Computed values

compound  space group  method  result
ScZrCd6  P-6m2  DFT-r2SCAN  V/N 21.0 Å³/atom
K2PdBr4 (potassium tetrabromopalladate(II))  P4/mmm  r²SCAN+rVV10  mean K Bader volume 21.1 Å3; mean Pd Bader volume 22.9 Å3; mean Br Bader volume 37.3 Å3
K3NaSn3Se8 (potassium sodium tin selenide)  P4/nbm  r²SCAN+rVV10 shifted to the HSE06 gap  static refractive index n(0) 2.37; clamped-ion dielectric permittivity ε(∞) 5.63; RI at 589 nm 2.61; birefringence in the long-wavelength limit 0.202; optical anisotropy Δn (589 nm) 0.259; energy at which direct absorption first reaches 1 per micrometre 2.50 eV
TaNb4B6  Cmmm  DFT-r2SCAN  Ta 5d electron count per atom (filled states) 3.9; DOS-weighted average of E − E_F over occupied Ta 5d states -4.59 eV; Nb 4d electron count per atom (filled states) 4.1; DOS-weighted average of E − E_F over occupied Nb 4d states -3.30 eV; B 2p electron count per atom (filled states) 2.5; DOS-weighted average of E − E_F over occupied B 2p states -5.12 eV
SrMgSi (strontium magnesium silicide)  P6_3/mmc  DFT-r2SCAN  m_e* (DOS) 0.81 m_e; conduction-band effective DOS at 300 K 1.8e+19 cm^-3; energy distance from the lowest conduction band to the next 0.48 eV; hole effective mass 0.19 m_e; m_dh* 0.47 m_e; effective density of states in the valence band at 300 K 8e+18 cm^-3
C11H11N3S2  P-1  r²SCAN+rVV10  shortest H–N bond length 1.03 angstrom; shortest C–H bond length 1.08 angstrom; shortest C–N bond length 1.31 angstrom; distance between nearest carbon atoms 1.36 angstrom; shortest C–S bond length 1.68 angstrom
Mg3Pd4Ga  I4/mmm  DFT-r2SCAN  reflectance at 450 nm 43 %; reflectance at 550 nm 57 %; reflectance at 633 nm 69 %; reflectance at 650 nm 71 %
CaBi2Cu2O4Se2  I4/mmm  r²SCAN+rVV10  reflectance at 450 nm 17 %; reflectance at 550 nm 16 %; reflectance at 633 nm 11 %; reflectance at 650 nm 10 %
CaSnAs (calcium tin arsenide)  P4/nmm  r²SCAN+rVV10  compression modulus 49 GPa
Li2MnSnO4 (lithium manganese tin oxide)  I-4m2  r²SCAN+U shifted to the HSE06 gap  refractive index for 589 nm light polarised normal to the c axis 1.97; c-axis refractive index at 589 nm 2.01
MnZr5N6  C2/m  DFT-r2SCAN  shortest Zr–N bond length 2.26 angstrom; shortest Mn–N bond length 2.28 angstrom
RbPO3  Pnma  r²SCAN shifted to the HSE06 gap  energy at which direct absorption first reaches 1 per micrometre 7.90 eV; computed absorption onset relative to the band gap 1.20 eV; energy at which direct absorption first reaches 10 per micrometre 8.84 eV; absorption coefficient at 589 nm from direct transitions 0.00 per μm; photovoltaic efficiency limit of a 0.5 μm film from direct optical transitions 0.0 %